Calculated properties

Mo2S3Se (P21/m) by HSE06@PBE → computed direct band gap 1.773 eV
trigonal Pt2Ga3(0001) (P-3m1, #164), 10.5 Å film by PET-OMAD-S (machine-learned potential) → surface energy σ 1.11 J m-2
B1 BaS(110), 8.9 Å film by PBE0@PBE → computed direct band gap 3.934 eV; vs measured: bulk BaS (NaCl structure, Fm-3m): smallest direct gap 3.94 eV (2 K, at X)
InGaAs2 (P3m1), neutral As-on-Ga antisite, 36-atom cell by DFT-HSE06 (remark: doubtful) → total spin moment ms of the cell 0.021 Bohr magnetons